Simulation summary

1. NbSe2, sheet, two layers, turned 180°, Se over a hollow: r2SCAN E_vac − EF 5.72 eV
2. C, freestanding sheet: LDA (remark: doubtful) E_vac − EF 4.48 eV
3. TaS2, freestanding sheet, bilayer, 180° twist, S above a hollow site: rev-vdW-DF2 E_vac − EF 6.16 eV
4. MoSTe, freestanding sheet, two monolayers in the same orientation, tellurium above molybdenum: LDA (remark: doubtful) E_vac − EF 5.90 eV